DFT results

Q: What does DFT-r2SCAN give for the neutral Al vacancy (VAl) (4-fold site) in CaCu2Al2 (space group No. 139) (30-atom supercell, referenced to the pure elements)?
A: The defect formation energy is 1.75 eV.

Q: What does PET-OMAD-S (machine-learned potential) give for the neutral Au vacancy (VAu) (site 3 of 3) in Ba3Au4 (space group No. 148) (28-atom supercell, Au-rich conditions)?
A: The defect formation energy is 0.82 eV.

Task: estimate the DFT-HSE06 result for a neutral Pd vacancy (next to 2 Co, 6 Ni and 4 Pd) in Co2Pd3Ni3 (space group Cm) (24-atom cell, from the pure elements) (remark: doubtful: it includes the strain energy of another functional's geometry).
Answer: defect formation energy 1.55 eV

Task: estimate the DFT-PBEsol result for the neutral Ba vacancy (VBa) in BaZrP2 (space group No. 166) (28-atom supercell, referenced to the pure elements).
Answer: defect formation energy 3.85 eV